Calculated properties

## Ba5In4Bi5 (P4nc)
r2SCAN+rVV10 results
average Bader charge of Ba: 1.25 e
average Bader charge of In: -0.12 e
average Bader charge of Bi: -1.16 e

## Sc3PtN (Pm-3m)
r²SCAN results
average Bader charge of Sc: 1.62 e
average Bader charge of Pt: -2.88 e
average Bader charge of N: -1.98 e

## Y3GaO (Pm-3m)
r²SCAN results
average Bader charge of Y: 1.31 e
average Bader charge of Ga: -2.30 e
average Bader charge of O: -1.62 e

## Tl2Sr3O6 (Pbam)
r²SCAN results
average Bader charge of Tl: 1.43 e
average Bader charge of Sr: 1.59 e
average Bader charge of O: -1.27 e

## CsUOBr4 (C2/m)
r2SCAN+rVV10 results
average Bader charge of Cs: 0.84 e
average Bader charge of U: 2.54 e
average Bader charge of O: -1.09 e
average Bader charge of Br: -0.57 e

## perovskite HoCoO3
r2SCAN+U results
average Bader charge of Ho: 2.21 e
average Bader charge of Co: 1.50 e
average Bader charge of O: -1.23 e

## Cs2Pa2PuTe6 (C2/m)
r2SCAN+rVV10 results
average Bader charge of Cs: 0.78 e
average Bader charge of Pa: 1.89 e
average Bader charge of Pu: 1.50 e
average Bader charge of Te: -1.14 e

## CsYCuBr5 (C2/c)
r2SCAN+rVV10 results
average Bader charge of Cs: 0.85 e
average Bader charge of Y: 2.08 e
average Bader charge of Cu: 0.57 e
average Bader charge of Br: -0.70 e

## YMn4S8 (R-3m)
r²SCAN results
average Bader charge of Y: 2.05 e
average Bader charge of Mn: 1.34 e
average Bader charge of S: -0.93 e

## LaOs2Al2B (P4/mmm)
r²SCAN results
average Bader charge of La: 1.50 e
average Bader charge of Os: -1.76 e
average Bader charge of Al: 1.20 e
average Bader charge of B: -0.37 e

## Ti3MoIr2 (P4/mmm)
r²SCAN results
average Bader charge of Ti: 1.40 e
average Bader charge of Mo: -0.99 e
average Bader charge of Ir: -1.61 e

## Pu2OBr8 (Immm)
r2SCAN+rVV10 results
average Bader charge of Pu: 2.16 e
average Bader charge of O: -1.01 e
average Bader charge of Br: -0.41 e

## Ca3CmTi4O12 (Pm)
r2SCAN+U results
average Bader charge of Ca: 1.60 e
mean net atomic charge of curium from Bader analysis: 2.10 e
average Bader charge of Ti: 2.30 e
average Bader charge of O: -1.34 e

## Rb3FeO3 (C2/m)
r2SCAN+U results
average Bader charge of Rb: 0.82 e
average Bader charge of Fe: 1.66 e
average Bader charge of O: -1.37 e

## TlAgCo2Br6 (C2/c)
r2SCAN+U+rVV10 results
average Bader charge of Tl: 0.70 e
average Bader charge of Ag: 0.55 e
average Bader charge of Co: 1.09 e
average Bader charge of Br: -0.57 e

## La2Rh3AlSi4 (P-4m2)
r²SCAN results
average Bader charge of La: 1.55 e
average Bader charge of Rh: -1.28 e
average Bader charge of Al: 1.68 e
average Bader charge of Si: -0.24 e

## Ca2MnRh4P3 (P-4m2)
r²SCAN results
average Bader charge of Ca: 1.40 e
average Bader charge of Mn: 0.73 e
average Bader charge of Rh: -0.53 e
average Bader charge of P: -0.47 e

## PbGa2I6 (R3)
r2SCAN+rVV10 results
average Bader charge of Pb: 1.01 e
average Bader charge of Ga: 0.74 e
average Bader charge of I: -0.42 e

## CaPdPb (P-62m)
r²SCAN results
average Bader charge of Ca: 1.37 e
average Bader charge of Pd: -1.00 e
average Bader charge of Pb: -0.37 e

## BaSr2As6 (Cmmm)
r2SCAN+rVV10 results
average Bader charge of Ba: 1.35 e
average Bader charge of Sr: 1.45 e
average Bader charge of As: -0.71 e

## Y3Ir2Ge2 (Pbcm)
r²SCAN results
average Bader charge of Y: 1.65 e
average Bader charge of Ir: -1.74 e
average Bader charge of Ge: -0.73 e

## MgNbRuGa (F-43m)
r²SCAN results
average Bader charge of Mg: 1.57 e
average Bader charge of Nb: 0.62 e
average Bader charge of Ru: -1.68 e
average Bader charge of Ga: -0.51 e

## VCl3 (P-1)
r2SCAN+U+rVV10 results
average Bader charge of V: 1.77 e
average Bader charge of Cl: -0.59 e

## Ca4Cu5Sn3 (Cm)
r²SCAN results
average Bader charge of Ca: 1.37 e
average Bader charge of Cu: -0.61 e
average Bader charge of Sn: -0.81 e

## SnS (I4/m)
r2SCAN+rVV10 results
average Bader charge of Sn: 0.98 e
average Bader charge of S: -0.98 e

## MgPd6Ga5 (Cmmm)
r²SCAN results
average Bader charge of Mg: 1.62 e
average Bader charge of Pd: -0.70 e
average Bader charge of Ga: 0.52 e

## Ni3Co3Se8 (R-3m)
r²SCAN results
average Bader charge of Ni: 0.41 e
average Bader charge of Co: 0.55 e
average Bader charge of Se: -0.36 e

## Ho2AlSi2 (Immm)
r²SCAN results
average Bader charge of Ho: 1.41 e
average Bader charge of Al: 0.79 e
average Bader charge of Si: -1.80 e

## Ba4CoI2O12 (R-3m)
r²SCAN results
average Bader charge of Ba: 1.63 e
average Bader charge of Co: 1.45 e
average Bader charge of I: 3.56 e
average Bader charge of O: -1.26 e

## Pd(IO3)2 (Pbca)
r2SCAN+rVV10 results
average Bader charge of Pd: 1.05 e
average Bader charge of I: 2.70 e
average Bader charge of O: -1.08 e

## Na2LiBe2F7 (P-421m)
r²SCAN results
average Bader charge of Na: 0.92 e
average Bader charge of Li: 0.91 e
average Bader charge of Be: 1.78 e
average Bader charge of F: -0.90 e

## Y2Rh2Cu (Immm)
r²SCAN results
average Bader charge of Y: 1.63 e
average Bader charge of Rh: -1.44 e
average Bader charge of Cu: -0.38 e